Simulation summary

alpha-gallium nitride, nitrogen–scandium complex (Nᵢ–Sc_Ga), charge +2, spin 1/2, about Cs symmetry, nucleus: Ga with 4 N at 1.94 to 1.96 Å, 3.57 Å from the atom with the most spin / r2SCAN on HSE06 geometries (remark: the isotropic part lacks core polarization; in a test radical the isotropic part was over 25% off the all-electron value) / ⁶⁹Ga isotropic hyperfine coupling -6.53 MHz / anisotropic part (A∥ − a_iso)/2 of the ⁶⁹Ga hyperfine interaction -0.33 MHz